Simulation summary

r²SCAN+rVV10 predicts that Y<sub>5</sub>Te<sub>2</sub> [C2/c, No. 15] has an average Y Bader charge of 0.75 e and an average Te Bader charge of -1.87 e.
r²SCAN+U predicts that Ca<sub>3</sub>Fe<sub>2</sub>Hf<sub>2</sub>SiO<sub>12</sub> [I4<sub>1</sub>/acd, No. 142] has an average Ca Bader charge of 1.62 e, an average Fe Bader charge of 1.82 e, an average Hf Bader charge of 2.72 e, an average Si Bader charge of 3.31 e and an average O Bader charge of -1.44 e.
r²SCAN+rVV10 gives Na<sub>2</sub>Li<sub>2</sub>SrBi<sub>2</sub> [R-3m, No. 166] an average Na Bader charge of 0.77 e, an average Li Bader charge of 0.86 e, an average Sr Bader charge of 1.39 e and an average Bi Bader charge of -2.32 e.
DFT (r2SCAN) predicts that SrMnIrGe<sub>2</sub> [I-4m2, No. 119] has an average Sr Bader charge of 1.38 e, an average Mn Bader charge of 0.63 e, an average Ir Bader charge of -1.11 e and an average Ge Bader charge of -0.45 e.
r²SCAN+rVV10 gives Tl<sub>2</sub>MgHgCl<sub>6</sub> [P2<sub>1</sub>/c, No. 14] an average Tl Bader charge of 0.78 e, an average Mg Bader charge of 1.74 e, an average Hg Bader charge of 0.99 e and an average Cl Bader charge of -0.71 e.
DFT (r2SCAN) gives Mg<sub>14</sub>FeSb [P-6m2, No. 187] an average Fe Bader charge of -3.83 e and an average Sb Bader charge of -2.70 e.
r²SCAN+rVV10 gives Fr<sub>2</sub>NbSCl<sub>5</sub> [I4mm, No. 107] an average Fr Bader charge of 0.89 e, an average Nb Bader charge of 2.29 e, an average S Bader charge of -0.75 e and an average Cl Bader charge of -0.66 e.
r²SCAN+rVV10 predicts that Cs2RhOCl5 [Cmcm] has an average Cs Bader charge of 0.88 e, an average Rh Bader charge of 1.38 e, an average O Bader charge of -0.45 e and an average Cl Bader charge of -0.54 e.
DFT (r2SCAN) predicts that Ta4Mo2Ga3C3 [C2/c] has an average Ta Bader charge of 1.42 e, an average Mo Bader charge of 0.74 e, an average Ga Bader charge of -0.54 e and an average C Bader charge of -1.84 e.
r²SCAN+U gives K2InPuBr6 [P21/c] an average K Bader charge of 0.87 e, an average In Bader charge of 0.75 e, an average Pu Bader charge of 1.94 e and an average Br Bader charge of -0.74 e.
r²SCAN+rVV10 predicts that TlBiHgCl<sub>6</sub> [P-31c, No. 163] has an average Tl Bader charge of 0.79 e, an average Bi Bader charge of 1.76 e, an average Hg Bader charge of 0.97 e and an average Cl Bader charge of -0.59 e.
DFT (r2SCAN) predicts that In6SbO12 [R-3] has an average In Bader charge of 2.00 e, an average Sb Bader charge of 3.06 e and an average O Bader charge of -1.25 e.
DFT (r2SCAN) gives Ba<sub>4</sub>ZnIr<sub>2</sub>O<sub>10</sub> [Cmc2<sub>1</sub>, No. 36] an average Ba Bader charge of 1.61 e, an average Zn Bader charge of 1.31 e, an average Ir Bader charge of 1.88 e and an average O Bader charge of -1.15 e.
DFT (r2SCAN) predicts that CaPt<sub>2</sub>Zn<sub>4</sub> [P4<sub>2</sub>/mnm, No. 136] has an average Ca Bader charge of 1.45 e, an average Pt Bader charge of -1.32 e and an average Zn Bader charge of 0.30 e.
r²SCAN+rVV10 predicts that Rb<sub>2</sub>K<sub>3</sub>NaCl<sub>6</sub> [C2/m, No. 12] has an average Rb Bader charge of 0.84 e, an average K Bader charge of 0.85 e, an average Na Bader charge of 0.90 e and an average Cl Bader charge of -0.85 e.
r²SCAN+rVV10 predicts that Tl2AgAsCl6 [I4/m] has an average Tl Bader charge of 0.80 e, an average Ag Bader charge of 0.66 e, an average As Bader charge of 1.33 e and an average Cl Bader charge of -0.60 e.
DFT (r2SCAN) predicts that CaCuAl3 [I4mm] has an average Ca Bader charge of 1.36 e, an average Cu Bader charge of -2.19 e and an average Al Bader charge of 0.27 e.
DFT (r2SCAN) predicts that Y<sub>2</sub>Fe<sub>3</sub>Al<sub>14</sub> [P6<sub>3</sub>/mmc, No. 194] has an average Y Bader charge of 1.54 e, an average Fe Bader charge of -4.30 e and an average Al Bader charge of 0.70 e.
DFT (r2SCAN) gives Sr<sub>4</sub>IrPd [C2/c, No. 15] an average Sr Bader charge of 1.09 e, an average Ir Bader charge of -2.15 e and an average Pd Bader charge of -2.20 e.
r²SCAN+U predicts that MnTiO<sub>3</sub> [R-3c, No. 167] has an average Mn Bader charge of 1.54 e, an average Ti Bader charge of 2.40 e and an average O Bader charge of -1.31 e.
DFT (r2SCAN) gives La<sub>8</sub>RuZn<sub>2</sub> [C2/m, No. 12] an average La Bader charge of 0.64 e, an average Ru Bader charge of -2.01 e and an average Zn Bader charge of -1.55 e.
DFT (r2SCAN) gives La<sub>4</sub>Au<sub>3</sub>O<sub>4</sub>Cl [Amm2, No. 38] an average La Bader charge of 2.04 e, an average Au Bader charge of -0.67 e, an average O Bader charge of -1.34 e and an average Cl Bader charge of -0.79 e.
r²SCAN+rVV10 predicts that AgIn<sub>5</sub>Te<sub>8</sub> [F-43m, No. 216] has an average Ag Bader charge of 0.16 e, an average In Bader charge of 0.92 e and an average Te Bader charge of -0.60 e.
DFT (r2SCAN) gives ordered PtSb<sub>0.5</sub>As<sub>0.5</sub> [P3m1, No. 156] an average Pt Bader charge of -0.49 e, an average Sb Bader charge of 0.76 e and an average As Bader charge of 0.22 e.